First-principles data

With harmonic transition-state theory on optB88-vdW//rev-vdW-DF2, we obtain for the reaction Rh(acac)3* → Rh(CH3C(O)CHC(CH2)O)(acac)2* + H* on Rh(111) precovered with 5.7 CO per nm² (1.57 nm² cell, acac: acetylacetonate) (remark: the same calculation in rev-vdW-DF2 missed its lab check on clean surfaces' barriers; any barrier to entering the layer is left out; may be too fast, as any rise to the separated fragments isn't counted) a log10 of the reaction probability per collision from the gas (300 °C, if the layer doesn't block it) of 0.0.
With PBEsol, we obtain for the Cd impurity on the (100) surface of cubic Ni (Fm-3m, #225) (substitutional Cd on a top-layer Ni site at the step foot of unreconstructed vicinal (9 -1 1), 11.0 Å wide terraces, one Cd every 7.3 Å along the [011] step direction) a height above the unrelaxed step edge of -1.16 Å, an offset from the unrelaxed step edge towards the lower terrace of 1.54 Å and a shortest Cd-Ni distance of 2.47 Å.
With r2SCAN+rVV10, we obtain for Y (single atom) / free-standing 1L h-BN with tetravacancy (1 N + 3 adjacent atoms missing) (where the adatom comes to rest) a Bader charge of Y of 2.23 e, a Hirshfeld moment of Y of 0.03 μB, a net spin moment of 3 μB, a shortest Y-N distance of 2.29 Å and a shortest Y-B distance of 2.79 Å.
Calculations on a surface Al atom (bonded to 3 O and 2 F; 1.2 Å below the adsorbate-free surface's top heavy atom) beside reacted SiH2 (turned into FH2Si (with F from the slab, on Al)) on fluorine-terminated alpha-Al2O3(0001) with 15.3 bridging fluorine atoms per square nanometer (at a coverage of 0.73/nm²) with r2SCAN ΔSCF on r2SCAN+rVV10 geometries (remark: its lab check passed, but had no case like this; other products may be lower) yield a core-level Al 2p3/2 binding-energy shift (relative to the substrate's own line) of 0.30 eV, an initial-state part of the Al 2p3/2 shift (relative to the substrate's own line) of 0.38 eV and a final-state (screening) part of the Al 2p3/2 shift (relative to the substrate's own line) of -0.08 eV.